Computed values

[r²SCAN+SOC] BiCdInMg (Pmmm), -0.8% uniaxial strain along [001]: calculated E_gap = 0.00 eV
[PBEsol+SOC] CoGe2MnY (F222) (remark: doubtful: the result may owe much to the strain of another method's geometry): magnetic moment per atom = 0.69 Bohr magnetons per atom
[HSE06] Fe2Co (P-3m1), -1.5% biaxial strain in the (0001) plane: magnetic moment per atom = 2.50 Bohr magnetons per atom
[LDA] F6PbPt (R-3): formation energy from the elements = -1.92 eV/atom
[LDA] Cd5S2Se2Te (R3m): formation energy from the elements = -0.53 eV/atom
[PBEsol] InOSe2Y (P4/nmm): calculated E_gap = 0.73 eV
[PET-OMat-S (machine-learned potential)] AsCoV (P4/nmm): Hill-averaged shear modulus GH = 33.35 GPa, VRH Young's modulus = 92.45 GPa, c11 = 136.7 GPa, c12 = 117.8 GPa, c13 = 122.0 GPa, c33 = 293.6 GPa
[HSE06] Ge2HfO8Zr (Cm): theoretical density = 6.171 g/cc, mean nearest-neighbour distance = 1.909 Å, a-axis length = 10.74 Å, lattice parameter b = 3.827 Å, c = 7.605 Å, interaxial angle β in the conventional cell = 110.8 °